Calculated properties

tetragonal La4Mg3Ag in P4/mmm; r2SCAN; formation energy per atom -0.2 eV atom⁻¹
tetragonal NaGdTe4 in P4/nbm; r2SCAN+rVV10; formation energy per atom -1.0 eV atom⁻¹
PtAuSn6 in C2/m; r2SCAN; formation energy per atom -0.1 eV atom⁻¹
monoclinic Fe2Ni6Pt in C2/m; r2SCAN; formation energy per atom -0.1 eV atom⁻¹
La2GaSi3 in Pmm2; r2SCAN; formation energy per atom -0.7 eV atom⁻¹
monoclinic CsNa2CeBr8 in P2/m; r2SCAN+rVV10; formation energy per atom -1.6 eV atom⁻¹
orthorhombic Ta6W5Ge in Immm; r2SCAN; formation energy per atom -0.1 eV atom⁻¹
monoclinic Rb2Mg3I8 in C2/m; r2SCAN+rVV10; formation energy per atom -1.3 eV atom⁻¹
orthorhombic Mg5AgIn6 in Immm; r2SCAN; formation energy per atom -0.1 eV atom⁻¹
tetragonal LaAu2AlSi in P4/nmm; r2SCAN; formation energy per atom -0.8 eV atom⁻¹
monoclinic C20H17O2P in Cc; r2SCAN+rVV10; formation energy per atom -0.1 eV atom⁻¹
K2CuIBr6 in I4/mmm; r2SCAN+rVV10; formation energy per atom -0.9 eV atom⁻¹